ScAgCuCd [F-43m, no. 216], on the lattice of ScAgCuIn by SevenNet-l3i5 (machine-learned potential) (remark: without LO-TO splitting) → highest phonon wavenumber at q = 0 (without LO–TO splitting) 171 1/cm
ordered Ca4Sn0.5Ge0.5P [I4/mmm, no. 139] by PBEsol → formation energy -0.78 eV/atom
Na3SeO4F [P-43m, no. 215] by B3PW91 → calculated lowest direct bandgap 6.695 eV
GaO [Imm2] by r²SCAN → atomic volume 15.3 A^3/atom
Sr2PdTeO6 [C2/m, no. 12] by LC-ωPBE+SOC → calculated lowest direct bandgap 8.916 eV
Ca4Cl5F3 [Pm, no. 6] by PET-MAD-S 1.6 (machine-learned potential) → GH 13.12 GPa, modulus of elasticity (Hill average) 34.62 GPa, highest Gamma-point phonon wavenumber of the calculated cell 361.6 1/cm, ν (Hill average) 0.320, longitudinal wave speed cL in a polycrystal 4.215 km s⁻¹, transverse acoustic velocity vT in polycrystalline form 2.170 km s⁻¹
ZnGa2SiAs4 [I-42m, no. 121], -2% biaxial strain in the (100) plane by r²SCAN (remark: without LO-TO splitting) → highest phonon wavenumber at q = 0 (without LO–TO splitting) 397 1/cm
Li4NI [P4/nmm, no. 129] by r²SCAN+D3(BJ) → lowest zone-center optical phonon frequency (negative if imaginary) -224.9 1/cm